{"formula": "Co", "sg": "P63/mmc, #194", "case": "freestanding 0.46-nm-diameter nanowire oriented along the [2-1-10] direction, 4-atom repeat unit, axial transport at 300 K", "xc": "r²SCAN on rescaled PBEsol geometries", "remark": "not checked against measurements", "ballistic quantum conductance at ΔE_F = -0.2 eV [G₀]": 2.98, "ballistic quantum conductance at ΔE_F = -0.1 eV [G₀]": 3.30, "ballistic quantum conductance at ΔE_F = +0.1 eV [G₀]": 3.94, "ballistic quantum conductance at ΔE_F = +0.2 eV [G₀]": 3.62}
{"formula": "W", "sg": "Im-3m, #229", "case": "freestanding 1.28-nm-diameter nanowire oriented along the [110] direction, 36-atom repeat unit, axial transport at 300 K", "xc": "RPBE on rescaled r²SCAN geometries", "remark": "not checked against measurements; the k-mesh may miscount a channel", "ballistic quantum conductance at ΔE_F = -0.2 eV [G₀]": 9.15, "ballistic quantum conductance at ΔE_F = -0.1 eV [G₀]": 8.71, "ballistic quantum conductance at ΔE_F = +0.1 eV [G₀]": 6.00, "ballistic quantum conductance at ΔE_F = +0.2 eV [G₀]": 6.21}
{"formula": "Ag", "sg": "Fm-3m, #225", "case": "freestanding 1.31-nm-diameter nanowire oriented along the [111] direction, 55-atom repeat unit, axial transport at 300 K", "xc": "RPBE on rescaled r²SCAN geometries", "remark": "not checked against measurements; the k-mesh may miscount a channel", "Sharvin conductance [G₀]": 6.75, "ballistic conductance normalised to cross-sectional area [×10¹⁵ S/m²]": 0.372, "ballistic conductance per unit area relative to bulk": 0.450, "ratio of electrical conductivity to that of the bulk for a common constant relaxation time": 0.248}
{"formula": "Rh", "sg": "Fm-3m, #225", "case": "freestanding 0.64-nm-diameter nanowire oriented along the [100] direction, 9-atom repeat unit, axial transport at 300 K", "xc": "RPBE on rescaled r²SCAN geometries", "remark": "not checked against measurements; functionals differ widely on its moments", "ballistic quantum conductance at ΔE_F = -0.2 eV [G₀]": 5.00, "ballistic quantum conductance at ΔE_F = -0.1 eV [G₀]": 4.04, "ballistic quantum conductance at ΔE_F = +0.1 eV [G₀]": 4.29, "ballistic quantum conductance at ΔE_F = +0.2 eV [G₀]": 4.69}
{"formula": "niobium silicide (NbSi2)", "sg": "P6222, #180", "case": "freestanding 0.84-nm-diameter nanowire oriented along the [2-1-10] direction, 18 atoms per unit cell, composition Nb6Si12, T = 300 K, transport along the wire axis", "xc": "PBEsol on rescaled r²SCAN geometries", "remark": "not checked against measurements; partly reconstructed from the ideal cut", "Sharvin conductance [G₀]": 3.43, "ballistic conductance normalised to cross-sectional area [×10¹⁵ S/m²]": 0.488, "ballistic conductance per unit area relative to bulk": 1.36, "ratio of electrical conductivity to that of the bulk for a common constant relaxation time": 1.45}
{"formula": "Al", "sg": "Fm-3m, #225", "case": "freestanding 2.11-nm-diameter nanowire oriented along the [100] direction, 88-atom repeat unit, axial transport at 300 K", "xc": "RPBE on rescaled r²SCAN geometries", "remark": "not checked against measurements; the k-mesh may miscount a channel", "Sharvin conductance [G₀]": 47.0, "ballistic conductance normalised to cross-sectional area [×10¹⁵ S/m²]": 1.00, "ballistic conductance per unit area relative to bulk": 0.657, "ratio of electrical conductivity to that of the bulk for a common constant relaxation time": 0.523}
{"formula": "tantalum phosphide (TaP)", "sg": "I41md, #109", "case": "freestanding 0.49-nm-diameter nanowire oriented along the [100] direction, 4 atoms per unit cell, composition Ta2P2, T = 300 K, transport along the wire axis", "xc": "r2SCAN", "remark": "not checked against measurements; gapped, so only thermal carriers conduct and the value is very unsure; another spin state competes", "Sharvin conductance [G₀]": 0.0277, "ballistic conductance normalised to cross-sectional area [×10¹⁵ S/m²]": 0.0113, "ballistic conductance per unit area relative to bulk": 0.222, "ratio of electrical conductivity to that of the bulk for a common constant relaxation time": 0.0669}
{"formula": "Os", "sg": "P63/mmc, #194", "case": "freestanding 1.24-nm-diameter nanowire oriented along the [0001] direction, 37-atom repeat unit, axial transport at 300 K", "xc": "RPBE on rescaled r²SCAN geometries", "remark": "not checked against measurements; functionals differ widely on its moments; the k-mesh may miscount a channel", "Sharvin conductance [G₀]": 12.9, "ballistic conductance normalised to cross-sectional area [×10¹⁵ S/m²]": 0.820, "ballistic conductance per unit area relative to bulk": 0.580, "ratio of electrical conductivity to that of the bulk for a common constant relaxation time": 0.191, "ratio of majority-spin to total ballistic conductance [%]": 43}